Simulation summary

DD-r2SCAN gives an Au substitutional in diamond cubic elemental silicon [Fd-3m] (spin state with total moment 2 μB for defect charge +1 and 1 μB for defect charge 0) (remark: the spin is unsure) an ε(0/+) − E<sub>v</sub> of 0.27 eV and an E<sub>c</sub> − ε(0/+) of 0.88 eV. When Si (Fd-3m) is measured, the defect level above the valence band is 0.35 eV (for Au, donor level) and the defect level below the conduction band is 0.774 eV (for Au, donor). DD-r2SCAN gives substitutional N on the O site in rutile stannic oxide [P4<sub>2</sub>/mnm] (energetically preferred configuration in each charge state) (remark: not checked against measurements) an ε(-/0) − E<sub>v</sub> of 3.23 eV, a pressure coefficient of the energy separation from the VBM up to the (0/-1) level of 3 meV/GPa and a linear pressure coefficient of E<sub>CBM</sub> − ε(0/-1) of 51 meV/GPa.